Measurements on CdAs2 (I4122) find a formation enthalpy of -4.2 kcal/mol (298 K). Within HSE06 hybrid DFT, CdAs₂ (cadmium diarsenide) (No. 98) is found to have a heat of formation of -0.13 eV/atom.

Within HSE06 hybrid DFT, GeICl (No. 186) is found to have a calculated E_gap of 3.08 eV.

Within r2SCAN meta-GGA, LuCrC₂ (No. 194) is found to have a bulk modulus B0 of 175 GPa.

Within r²SCAN+rVV10, Li₂CdS₂ (No. 164) is found to have a net magnetization of 0.00 Bohr magnetons per atom.

Bi₂Cu₂HgS₅ (No. 160) was studied in r²SCAN+rVV10, where its net magnetization equals 0.00 Bohr magnetons per atom.

LiMgPd₂Sb₂ (No. 122) was studied in r2SCAN meta-GGA, where its density ρ equals 6.68 g/cc, its decomposition energy (negative if stable) equals 24 meV/atom, its E_coh per atom equals 3.38 eV/atom and its total density of states (TDOS) at EF equals 0.44 per eV per atom.

Within r²SCAN+rVV10, Tl₂FeGaSe₄ (No. 115) is found to have a heat of formation of -0.52 eV/atom.

Pt₃In₅Bi (No. 156) was studied in r²SCAN+rVV10, where its spectral bandwidth of optical hyperbolicity equals 0.00 eV, its C* equals 7, its perceptual lightness L* equals 80, its color coordinate a* equals 7, its colour coordinate b* equals 2 and its lowest plasma energy Ep over electric-field directions equals 4.73 eV.

Within r2SCAN meta-GGA, BaPaP₂ (No. 166) is found to have an average volume per atom of 27.8 Å3/atom.

Within r2SCAN meta-GGA, Hf₃Ru₂RhSn₃ (No. 189) is found to have a net magnetization of 0.00 Bohr magnetons per atom.

Within r²SCAN+U, TlNiO₃ (thallium nickelate) (No. 14) is found to have a heat of formation of -0.89 eV/atom.

ZnC2 (P-6m2) was studied in DFT-LDA, where its net magnetization equals 0.00 Bohr magnetons per atom.

HAsO₂ (metaarsenous acid) (No. 7) was studied in the Bethe-Salpeter equation (on r²SCAN's bands), where its lowest singlet exciton binding energy from the Bethe–Salpeter equation equals 1.443 eV, its E(first bright exciton) − E(S1) equals 0.000 meV, its offset above S1 of the lowest singlet exciton that is not optically dark equals 0.000 meV, its total oscillator strength per unit volume of the lowest-energy bright exciton equals 4.69 per nm³, its oscillator strength of the first bright exciton along its strongest polarization direction equals 14.1 per nm³ and its singlet–triplet exchange splitting of the lowest exciton equals 927.3 meV.

ordered Cs₀.₇₅Na₀.₂₅Ge (No. 63) (temperature: 300) was studied in Boltzmann equation in r²SCAN, where its directionally averaged lattice thermal conductivity κL at room temperature from the r2SCAN phonon BTE equals 0.33 W/m-K.

Within r²SCAN+rVV10, LiAcSb₂Se (No. 139) is found to have a calculated E_gap of 0.00 eV.

Sr₂GaSbO₆ (No. 148) was studied in r2SCAN meta-GGA, where its high-frequency dielectric constant ε∞ (r2SCAN) equals 3.97.

Within anisotropic Eliashberg theory in r²SCAN, MoB₃ (molybdenum triboride) (No. 166) is found to have a Tc (anisotropic Eliashberg, r2SCAN) of 0.0 K.

Within r2SCAN meta-GGA, Ru2Al3 (I4/mmm) is found to have a net magnetization of 0.00 Bohr magnetons per atom.

Ca₅Hf₂Ta₂N₈ (No. 164) was studied in r²SCAN+rVV10, where its density ρ equals 7.46 g/cc, its decomposition energy (negative if stable) equals 50 meV/atom, its E_coh per atom equals 6.23 eV/atom and its total density of states (TDOS) at EF equals 0.28 per eV per atom.

Within HSE06 hybrid DFT, SrHfN₂ (No. 129) is found to have a calculated Eg (direct) of 2.65 eV, a density ρ of 7.33 g/cc and a decomposition energy (negative if stable) of -92 meV/atom.

LiBaIrH6 (P3m1) was studied in DFT (PBEsol), where its density ρ equals 5.47 g/cc.

CaNbO₃(OH) (No. 29) was studied in r2SCAN meta-GGA, where its largest squared coupling factor of the longitudinal thickness mode equals 12.9 %, its maximum longitudinal piezoelectric strain coefficient equals 16.9 pC/N, its maximum longitudinal piezoelectric constant e33 equals 1.83 C/m2, its maximum e31,f equals 1.11 C/m2, its maximum piezoelectric voltage constant g33 equals 93.0 mV m/N and its max. harvester FoM e31,f²/ε equals 7.2 GPa.

Within r²SCAN+D4, TeCl2 (C2) is found to have a heat of formation of -0.45 eV/atom.

Within PBEsol, harmonic, Th₂Au₂Cd (No. 127) (element: Au) is found to have a lowest zone-centre optic phonon wavenumber calculated with PBEsol (negative when imaginary) of 52 cm^-1, a highest Γ-point phonon frequency without LO-TO splitting (PBEsol) of 139 cm^-1, a lowest phonon frequency at cell-doubling q-points (PBEsol, negative if imaginary) of 11 cm^-1, a largest imaginary phonon frequency from PBEsol (shown as negative, 0 if none) of 0 cm^-1, a highest phonon frequency calculated with PBEsol of 139 cm^-1 and an average phonon frequency (PBEsol) of 82 cm^-1.